Computed values

HgCd4Se4Te (Imm2)
functional: Stillinger-Weber (force field)
bulk modulus: 50 GPa

HgInPSe (R3m)
functional: PBEsol
bulk modulus: 59 GPa

Cd₃Te₄Zn (R3m)
functional: Stillinger-Weber (force field)
bulk modulus: 46 GPa

Cd₃S₅SeZn₃ (P3m1)
functional: Stillinger-Weber (force field)
bulk modulus: 75 GPa

AuInNi₂ (P4/mmm)
functional: PET-OMat-S (machine-learned potential)
bulk modulus: 143 GPa

W3MoS4O4 (Pm)
functional: HSE06+D3(BJ)
bulk modulus: 99 GPa

As₄In₆PSb (Pmm2)
functional: PBEsol
bulk modulus: 55 GPa

As₄Hg₂SiSn (I4̄)
functional: PET-MAD-S 1.6 (machine-learned potential)
bulk modulus: 60 GPa

CaCo2SiP (I4mm)
functional: PET-OMat-S (machine-learned potential)
bulk modulus: 110 GPa

Pd₂PtTa (P4/mmm)
functional: MACE-MPA-0 (machine-learned potential)
bulk modulus: 207 GPa

Ca3SbIBr2 (P4/mmm)
functional: PBEsol
bulk modulus: 32 GPa

chalcopyrite As₂BeGe
functional: r²SCAN
bulk modulus: 77 GPa

CO₃Zr₄ (Pm3̄m)
functional: MACE-MPA-0 (machine-learned potential)
bulk modulus: 249 GPa

LiCdAlS3 (Cm)
functional: PBEsol
bulk modulus: 49 GPa

Ca₃S₂Se (P3̄m1)
functional: PET-OMat-S (machine-learned potential)
bulk modulus: 54 GPa

PdPtAu2Cu2In2 (C222)
functional: PBEsol
bulk modulus: 163 GPa